Calculated properties

## RhNi3 (Pm-3m)
r2SCAN results
calculated band gap: 0.0 eV

## YPd₂Ge₂(1 0 0) surface (I4/mmm), 6.3 Å thin film
MACE-MPA-0 (machine-learned potential) results
surface energy: 1.2 J/m2

## Ti₃AlO(1 1 0) surface (Cmcm), 5.8 Å thin film
r2SCAN results
calculated band gap: 0.0 eV

## In₆Se₃S₂ (C2/m), neutral V_{In} center (next to 3 S), 33-atom host supercell, chemical potentials taken from the elemental phases
r2SCAN results
defect formation energy: 0.4 eV

## Fe₄Ir(1 1 0) surface (I4/m), 13.7 Å thin film
r2SCAN results
net moment: 2.5 μB/atom

## CdAl₄As₄S (R3m), Ge_{Al} center (site 3 of 4), sublattice concentration 1/16
LDA results
remark: doubtful: it includes the strain energy of another functional's geometry
substitution energy: 1.7 eV

## Zr3S5Te (P31m), sheet, 3 layers
r²SCAN+D3(BJ) results
cleavage energy: 0.3 J/m2

## Zr7CrN8 (R-3m), neutral Cr-on-Zr antisite (site 1 of 4), 48-atom cell
r²SCAN+rVV10 results
density of states within about 0.4 eV of the Fermi level: 0.321 states/eV per atom
spin polarisation near the Fermi level: -3.56 %
net spin moment of the cell: 9.509 μB
largest spin moment on one atom: 2.486 μB

## LaInOSe2 (P4/nmm), (100) surface, 6.1 Å film
PBEsol+D3(BJ) results
electron affinity: 3.4 eV

## Sc₃Cu₂Zn (P4/mmm), Al_{Zn} center, sublattice concentration 1/4
vdW-DF-cx results
remark: doubtful: it includes the strain energy of another functional's geometry
substitution energy: -0.2 eV

## Hf₆TiMnPd₄ (I4mm)
AM05 results
remark: not the ground state; doubtful: it includes the strain energy of another functional's geometry
energy of formation: -0.4 eV/atom

## CoSi31 (P1), middle pair
PBEsol results
remark: doubtful: a label or description may not fit the structure that was computed
interaction energy of the pair (negative for attraction): 0.291 eV

## La₃Zn₂Al (P4/mmm)
optB88-vdW results
density of states within about 0.2 eV of the Fermi level: 1.030 states/eV per atom

## MnFe₆Ga (P-6m2), neutral Ga_{Fe} center (site 2 of 2), 24-atom host supercell, chemical potentials taken from the elemental phases
r²SCAN+rVV10 results
remark: doubtful: it includes the strain energy of another functional's geometry
defect formation energy: -0.6 eV

## BeZnSe₂ (P-4m2)
PBEsol results
calculated widest gap near the Fermi level: 2.362 eV
calculated gap between filled and empty levels: 2.362 eV

## CaMgSb₂, slab model of the (100) surface, film thickness ca. 9 Å, Miller indices {100} referred to the underlying tetragonal lattice
HISS results
ionization energy: 4.0 eV

## Y₄AlCl₅ (P-1)
r2SCAN results
density of states within about 0.4 eV of the Fermi level: 0.356 states/eV per atom

## cotunnite-type europium(II) chloride, neutral Liᵢ center, 24-atom supercell, Eu-rich conditions
HSE06 results
remark: doubtful: it includes the strain energy of another functional's geometry
defect formation energy: 1.9 eV

## LaTi₂AlO₆ (Pmc2₁), neutral V_{Al} center, 40-site supercell
BEEF-vdW results
density of states within about 0.4 eV of the Fermi level: 0.428 states/eV per atom

## In₃GaAsPSb₂ (Amm2)
GAM results
bulk modulus: 38 GPa

## AuAl₇ (Fm-3m), In_{Al} center (next to 12 Al), sublattice concentration 1/56
vdW-DF2 results
remark: doubtful
density of states within about 0.4 eV of the Fermi level: 0.424 states/eV per atom

## Mo₆Cr₇ (R-3m)
r2SCAN results
lowest optical phonon at the zone centre (negative if imaginary): 87.39 cm⁻¹

## CoPd₂(0 0 1) surface (Immm), 16.2 Å thin film
BLYP results
net moment: 0.9 μB/atom

## Ba2As (Pnma), neutral Ba vacancy (9-fold site), 24-atom cell, As-rich
PBEsol results
defect formation energy: -0.6 eV

## CsRbCa2As2 (P4mm)
PBEsol+D3(BJ) results
volume: 33 Å³/atom

## Sr₂Zn₃Ga₄Si (P-4m2), neutral V_{Ga} center (site 3 of 3), 30-site supercell
HSE06 results
density of states within about 0.4 eV of the Fermi level: 0.263 states/eV per atom

## BaSrCdAs2 (Cmc21), (010) surface, 8.7 Å film
HSE06 results
calculated smallest direct gap: 1.203 eV

## Sc₂Hf₂Ir₃ (R-3m), Ag_{Ir} center (11-fold site), sublattice concentration 1/21
HSE06 results
density of states within about 0.4 eV of the Fermi level: 0.248 states/eV per atom

## Mg4RhAu2Ag (R-3m), Sn substituting for Mg (next to 3 Ag, 4 Au, 6 Mg and 1 Rh), 1 in 16
PET-OMAD-S (machine-learned potential) results
substitution energy: 0.5 eV

## CoAsTe (P213), (001) surface, 8.9 Å film
r²SCAN+rVV10 results
electron affinity: 4.7 eV

## YbBi₂O₄I (P4/mmm)
GAM results
density of states within about 0.4 eV of the Fermi level: 0.617 states/eV per atom

## La₃RhAu (Cmcm)
PET-MAD-S 1.6 (machine-learned potential) results
remark: without LO-TO splitting
top optical phonon: 133 cm-1